formula & space group & case & functional & remark & result \\
\hline
Mg2LuBiO6 & R3 & - & WC & - & electron effective mass 0.41 electron masses \\
BaSrO$_{4}$ (barium strontium oxide) & C2/m & at 12 GPa & r²SCAN & - & onset of strong absorption (10 per μm) 6.942 eV; reflectance at 589 nm 9.931 %; refractive index at 589 nm 1.920; extinction coefficient at 589 nm 0.000; refractive index at 193 nm 2.302; extinction coefficient at 193 nm 0.015 \\
Rh$_{4}$Sb$_{4}$SeS$_{3}$ & R3 & biaxially strained by -1.5% in the (0001) plane & GGA-PBEsol & - & electron effective mass 1.88 electron masses \\
Hf$_{2}$Sn$_{3}$S$_{4}$Se$_{6}$ & P3m1 & - & PET-OMat-S+D3(BJ) (machine-learned potential) & - & formation energy -0.9 eV per atom \\
Fe2PdPtTe8 & C2/m & +2% biaxial strain in the (001) plane, other dimensions held & r²SCAN & doubtful: the cells may be in different spin or electronic states, so their differences needn't come from the stated change & magnetic moment 0.3 μB per atom \\
V-Cr-Ir compound V$_{4}$CrIr$_{5}$ & P4/mmm & - & MACE-MPA-0 (machine-learned potential) & - & bulk modulus 270 GPa \\
BeMg$_{3}$S$_{4}$ (beryllium magnesium sulfide) & I$\bar{4}$2m & - & r²SCAN & - & elastic Debye temperature 441.8 K \\
Al-Co-Ni compound Al$_{2}$Co$_{7}$Ni & P3m1 & at 20 GPa & GGA-PBEsol & - & density of states within about 0.2 eV of the Fermi level 0.978 states/eV per atom; spin polarisation near the Fermi level -34.22 %; largest spin moment on one atom 1.553 μB \\